Simulation summary

We ran r²SCAN on TaPd6Pt (I4/mmm) (remark: metallic, and in good metals electrons carry most of the heat) and found that its bulk over shear modulus is 2.51, its longitudinal sound speed is 4.77 km/s, its transverse sound speed is 2.43 km/s, its mean sound speed is 2.73 km/s, its Debye temperature is 328 K and its minimum lattice thermal conductivity is 0.87 W/(m K).
When orthorhombic Cd2SnAs4 (Pnma) is calculated with r2SCAN+rVV10, the bulk over shear modulus is 2.38, the longitudinal sound speed is 3.59 km/s, the transverse sound speed is 1.86 km/s, the mean sound speed is 2.08 km/s, the Debye temperature is 210 K and the minimum lattice thermal conductivity is 0.47 W/(m K).
When orthorhombic Sr2CaGa2Ge2 (Immm) is calculated with r²SCAN (remark: metallic, and in good metals electrons carry most of the heat), the bulk over shear modulus is 1.43, the longitudinal sound speed is 4.45 km/s, the transverse sound speed is 2.68 km/s, the mean sound speed is 2.97 km/s, the Debye temperature is 296 K and the minimum lattice thermal conductivity is 0.62 W/(m K).
We ran r²SCAN on monoclinic Li2CoGeS4 (Pc) and found that its bulk over shear modulus is 2.15, its longitudinal sound speed is 5.07 km/s, its transverse sound speed is 2.72 km/s, its mean sound speed is 3.04 km/s, its Debye temperature is 334 K and its minimum lattice thermal conductivity is 0.80 W/(m K).
When triclinic MgSnF4 (P-1) is calculated with r²SCAN, the bulk over shear modulus is 1.15, the longitudinal sound speed is 4.24 km/s, the transverse sound speed is 2.69 km/s, the mean sound speed is 2.96 km/s, the Debye temperature is 371 K and the minimum lattice thermal conductivity is 0.95 W/(m K).
When Bi2Ga2Al2O9 (Pbam) is calculated with r²SCAN, the bulk over shear modulus is 1.73, the longitudinal sound speed is 5.53 km/s, the transverse sound speed is 3.16 km/s, the mean sound speed is 3.51 km/s, the Debye temperature is 452 K and the minimum lattice thermal conductivity is 1.2 W/(m K).
When hexagonal ScCuGe (P63mc) is calculated with r²SCAN (remark: metallic, and in good metals electrons carry most of the heat), the bulk over shear modulus is 1.47, the longitudinal sound speed is 5.88 km/s, the transverse sound speed is 3.51 km/s, the mean sound speed is 3.89 km/s, the Debye temperature is 457 K and the minimum lattice thermal conductivity is 1.1 W/(m K).
When monoclinic La6Sb2AsSe3 (C2/m) is calculated with r2SCAN+rVV10 (remark: metallic, and in good metals electrons carry most of the heat), the bulk over shear modulus is 1.79, the longitudinal sound speed is 4.32 km/s, the transverse sound speed is 2.45 km/s, the mean sound speed is 2.72 km/s, the Debye temperature is 259 K and the minimum lattice thermal conductivity is 0.52 W/(m K).
When monoclinic NiCoMnS3 (P21/m) is calculated with r2SCAN+rVV10, the bulk over shear modulus is 1.49, the longitudinal sound speed is 3.79 km/s, the transverse sound speed is 2.26 km/s, the mean sound speed is 2.50 km/s, the Debye temperature is 290 K and the minimum lattice thermal conductivity is 0.70 W/(m K).
When tetragonal Cs3SbBr6 (P42/m) is calculated with r2SCAN+rVV10, the bulk over shear modulus is 2.01, the longitudinal sound speed is 2.49 km/s, the transverse sound speed is 1.36 km/s, the mean sound speed is 1.52 km/s, the Debye temperature is 134 K and the minimum lattice thermal conductivity is 0.26 W/(m K).
We ran r²SCAN on rhombohedral Ag3AsO4 (R3c) and found that its bulk over shear modulus is 6.38, its longitudinal sound speed is 3.77 km/s, its transverse sound speed is 1.36 km/s, its mean sound speed is 1.54 km/s, its Debye temperature is 188 K and its minimum lattice thermal conductivity is 0.61 W/(m K).
We ran r²SCAN on tetragonal Ti2CuIn (I4/mmm) (remark: metallic, and in good metals electrons carry most of the heat) and found that its bulk over shear modulus is 2.05, its longitudinal sound speed is 5.32 km/s, its transverse sound speed is 2.89 km/s, its mean sound speed is 3.23 km/s, its Debye temperature is 376 K and its minimum lattice thermal conductivity is 0.95 W/(m K).